| formula | symmetry | system | theory | remark | result |
|---|---|---|---|---|---|
| trigonal Hf4Cr2CN5 | P-3m1 | - | OFR2 | - | density of states within about 0.4 eV of the Fermi energy 0.301 states/eV per atom; electron spin polarization in an energy window around E_F 2.99 %; maximum atom-resolved spin moment 2.658 μB |
| cubic intermetallic VAl12 | Im-3 | Ga replacing Al (Ga_Al), site fraction 1/24 | r2SCAN+SOC | - | density of states within about 0.4 eV of the Fermi energy 0.496 states/eV per atom |
| monoclinic VHf2Se2S4 | C2/m | - | r2SCAN meta-GGA | - | density of states within about 0.4 eV of the Fermi energy 0.349 states/eV per atom; electron spin polarization in an energy window around E_F 73.57 %; maximum atom-resolved spin moment 1.281 μB |
| cubic copper silicide Cu7Si | Fm-3m | Ge replacing Si (Ge_Si), site fraction 1/4 | GAM | - | density of states within about 0.4 eV of the Fermi energy 0.252 states/eV per atom |
| Pt5InBi | P4/mmm | Sb substituting for Bi, 1 in 4 | r2SCAN+SOC | - | density of states within about 0.4 eV of the Fermi energy 0.342 states/eV per atom |
| tetragonal intermetallic SrPdZnGa2 | I-4m2 | - | DFT (PBEsol) | - | density of states within about 0.4 eV of the Fermi energy 0.494 states/eV per atom |
| cubic Sc2Zr6SO | Fm-3m | - | r2SCAN meta-GGA | - | density of states within about 0.4 eV of the Fermi energy 0.693 states/eV per atom; arithmetic mean of the Voigt and Reuss shear moduli 59.15 GPa; polycrystalline Young's modulus (Hill) 151.3 GPa; alloy formation enthalpy from the Pm-3m parent compounds ScZr3O and ScZr3S -60.74 meV/atom; Poisson's ratio ν_H in the Hill approximation 0.279; longitudinal sound velocity v_l (polycrystalline) 5.968 km s⁻¹ |
| tetragonal manganese iron zinc nitride MnFe2ZnN | P4/mmm | neutral Mn on the Zn site (Mn_Zn), 30 atoms per supercell | vdW-DF2 | - | density of states within about 0.4 eV of the Fermi energy 1.116 states/eV per atom; electron spin polarization in an energy window around E_F -12.44 %; M_tot per cell 33.46 μB; maximum atom-resolved spin moment 3.555 μB |
| orthorhombic intermetallic Yb5Ag3 | Fmmm | neutral interstitial N atom (N_i), 32 atoms per supercell | HSE06 hybrid DFT | - | density of states within about 0.4 eV of the Fermi energy 0.481 states/eV per atom |
| monoclinic Zr8CO3 | C2/m | neutral Zr vacancy (V_Zr) (site 1 of 3), 36 atoms per supercell | HSE06 hybrid DFT | - | density of states within about 0.4 eV of the Fermi energy 0.423 states/eV per atom |
| hexagonal yttrium gold silicide YAuSi | P-6m2 | neutral Si on the Au site (Si_Au), 36 atoms per supercell | MS1 | - | density of states within about 0.4 eV of the Fermi energy 0.466 states/eV per atom |
| monoclinic intermetallic SrMgAg2Zn | C2 | - | DFT (PBEsol) | - | density of states within about 0.4 eV of the Fermi energy 0.497 states/eV per atom |
| hexagonal Ti2NAs | P63/mmc | neutral N vacancy (V_N), 32 atoms per supercell | r2SCAN meta-GGA | - | density of states within about 0.4 eV of the Fermi energy 0.479 states/eV per atom |
| tetragonal ordered Hf0.5Ti0.5GeSe4 | I-4 | - | DFT (PBEsol) | - | density of states within about 0.4 eV of the Fermi energy 0.316 states/eV per atom; alloy formation enthalpy from the I41/a parent compounds HfGeSe4 and TiGeSe4 3.677 meV/atom |
| tetragonal intermetallic Fe2Pt3Ni3 | I4122 | neutral Fe vacancy (V_Fe), 32 atoms per supercell | r2SCAN meta-GGA | - | density of states within about 0.4 eV of the Fermi energy 0.564 states/eV per atom; electron spin polarization in an energy window around E_F -46.50 %; M_tot per cell 37.76 μB; maximum atom-resolved spin moment 3.432 μB |
| orthorhombic intermetallic Ni5Cu7 | Pmm2 | - | DFT (PBEsol) | - | density of states within about 0.4 eV of the Fermi energy 1.025 states/eV per atom; electron spin polarization in an energy window around E_F -17.74 %; maximum atom-resolved spin moment 0.379 μB |
| orthorhombic intermetallic Pt2AgCuAl4 | Pmm2 | Cd replacing Al (Cd_Al) (site 4 of 4), site fraction 1/16 | WC | - | density of states within about 0.4 eV of the Fermi energy 0.255 states/eV per atom |
| PdNiGe | P31m | Ga substituting for Ge (next to 6 Ni and 3 Pd), 1 in 9 | HSE06 hybrid DFT | - | density of states within about 0.4 eV of the Fermi energy 0.242 states/eV per atom |
| monoclinic WSn3S4Se4 | Cm | - | r2SCAN-L | - | density of states within about 0.4 eV of the Fermi energy 0.380 states/eV per atom |
| RuN2 | Pnnm | C substituting for N, 6.25% C | r2SCAN meta-GGA | - | density of states within about 0.4 eV of the Fermi energy 0.436 states/eV per atom |
| tetragonal Cs2TaBr4I2 | I4/mmm | - | DFT (PBEsol) | - | density of states within about 0.4 eV of the Fermi energy 0.737 states/eV per atom; arithmetic mean of the Voigt and Reuss shear moduli 6.55 GPa; polycrystalline Young's modulus (Hill) 16.56 GPa; c11 21.62 GPa; c12 5.29 GPa; c13 8.61 GPa |
| tetragonal ordered InP0.5As0.5 | P4/mmm | - | DFT-LDA | - | density of states within about 0.4 eV of the Fermi energy 0.550 states/eV per atom |
| ZrW2MoS8 | Cm | neutral Li interstitial, 24-atom cell | OFR2 | doubtful: the cells may differ in a second way, such as a distortion that only some of them made, so their differences needn't come from the stated change | density of states within about 0.4 eV of the Fermi energy 0.229 states/eV per atom |
| NbMo3S4Se4 | - | sheet | TASK | - | density of states within about 0.4 eV of the Fermi energy 0.269 states/eV per atom |
| tetragonal Sc5As4S | I4/m | - | HISS | - | density of states within about 0.4 eV of the Fermi energy 0.183 states/eV per atom |
| trigonal calcium platinum phosphide CaPtP | P-3m1 | neutral Ca vacancy (V_Ca), 54 atoms per supercell | TM | - | density of states within about 0.4 eV of the Fermi energy 0.478 states/eV per atom |
| triclinic palladium selenide Pd5Se2 | P-1 | - | r2SCAN meta-GGA | - | density of states within about 0.4 eV of the Fermi energy 0.593 states/eV per atom |
| orthorhombic TeSe | P212121 | - | AM05 | doubtful | density of states within about 0.4 eV of the Fermi energy 0.401 states/eV per atom |
| orthorhombic intermetallic La4PtPd3 | Pmm2 | In replacing Pd (In_Pd) (site 2 of 3), 16.7% In doping | DFT (PBEsol) | - | density of states within about 0.4 eV of the Fermi energy 0.787 states/eV per atom |
| Ag3O | P-31m | - | HSEsol | - | density of states within about 0.4 eV of the Fermi energy 0.080 states/eV per atom |
| trigonal zirconium titanium niobium nitride Zr2TiNb3N6 | P3m1 | neutral Zr vacancy (V_Zr) (site 2 of 2), 48 atoms per supercell | r2SCAN+rVV10 | - | density of states within about 0.4 eV of the Fermi energy 0.352 states/eV per atom |
| tetragonal intermetallic RuIr3 | I4/mmm | Pd replacing Ru (Pd_Ru), site fraction 1/8 | DFT (PBEsol) | - | density of states within about 0.4 eV of the Fermi energy 0.887 states/eV per atom |